Computed values

When rock-salt ThGe(100)/hexagonal NbB<sub>2</sub>(0001), fit 3 is calculated with r²SCAN+rVV10, the work of separation is 3.29 J/m², the shortest distance across is 2.62 Å and the contact potential is -0.810 eV.
We ran r²SCAN+rVV10 on Pm-3m Ti3AlC(111) on Pm-3m Ti3InN(111), fit 2 and found that its work of separation is 5.50 J/m², its shortest distance across is 2.09 Å and its contact potential is 0.784 eV.
We ran r2SCAN meta-GGA on the SiGe(110)–NiGe interface and found that its interface energy is 1.07 J/m².
We ran r²SCAN+rVV10 on 3C-Ag(111)/SiO<sub>2</sub>(001) [I-42d], fit 3 and found that its shortest distance across is 2.26 Å and its interface dipole is -2.80 eV.
When R-3m Bi2GeTe4(0001) on F-43m CdS(111)A is calculated with r²SCAN+rVV10 with HSE06 band edges, the valence offset (film less substrate) is 0.471 eV and the conduction offset (film less substrate) is -1.30 eV.
When β-DyH<sub>2</sub>(111)/hexagonal GaN(0001)A is calculated with r²SCAN+rVV10, the shortest distance across is 1.70 Å and the interface dipole is -2.54 eV.
When Fe(110) on HfN(001) (rock salt structure) is calculated with r²SCAN+rVV10, the work of separation is 3.35 J/m², the work of adhesion (at most twice the metal's surface energy) is 3.35 J/m², the contact angle is 79.6 degrees and the spacing is 2.26 Å.
When Mo(110) on TiO2(100) (rutile structure) is calculated with r²SCAN+rVV10, the spacing is 1.36 Å.
We ran r²SCAN+rVV10 with HSE06 band edges on tetragonal Cu<sub>2</sub>WS<sub>4</sub>(001) deposited on hexagonal ZnO(11-20) and found that its valence offset (film less substrate) is -0.190 eV and its conduction offset (film less substrate) is -0.410 eV.
We ran r²SCAN+rVV10 with HSE06 band edges on hexagonal Ti<sub>2</sub>AlC(0001) on a tetragonal TlAlF<sub>4</sub>(001) substrate (remark: this method failed a lab check: a barrier's change between two metals on one substrate) and found that its electron barrier is 1.99 eV and its hole barrier is 3.27 eV.
We ran r²SCAN+rVV10 with HSE06 band edges on the CaI<sub>2</sub>/HfS<sub>2</sub> vdW heterojunction and found that its electron barrier from the lower sheet into the upper is 2.46 eV.
When the interface of In<sub>x</sub>Ga<sub>1−x</sub>As (x = 0.25) with GaAs<sub>1−x</sub>Sb<sub>x</sub> (x = 0.4375) on GaAs(001) is calculated with HSE06+SOC, the electron barrier from the first layer into the second is 0.390 eV, the hole barrier from the first layer into the second is -0.474 eV, the calculated first layer's gap is 0.950 eV and the calculated second layer's gap is 0.866 eV.
We ran r²SCAN+rVV10 on ZrSSe on BiTeBr and found that its binding energy is 11.1 meV/Å², its spacing is 3.43 Å and its interface dipole is 0.0470 eV.
When MoSTe on ZrSeS is calculated with HSE06 with r²SCAN's spin-orbit shift (remark: unreliable, as it has next to no gap), the calculated lower sheet's gap is 1.38 eV and the calculated upper sheet's gap is 1.49 eV.
We ran r²SCAN+rVV10 on bct In(001)/L12 NbRh<sub>3</sub>(110), fit 3 and found that its work of separation is 3.90 J/m², its shortest distance across is 2.65 Å and its contact potential is -0.137 eV.
We ran r²SCAN+rVV10 on Rh(001) on top of orthorhombic perovskite-type CaZrO<sub>3</sub>(001) and found that its spacing is 1.67 Å.